Calculated properties

compound, symmetry, method, remark, mixing enthalpy with respect to I4/mmm SrAg₂Te₂ and I4/mmm SrCu₂Te₂ [meV atom⁻¹]
SrCuAgTe₂, I4̄m2, optPBE-vdW, -, 30.88
Sr₂Cu₃AgTe₄, C222, revTPSS, doubtful: it includes the strain energy of another functional's geometry, 16.75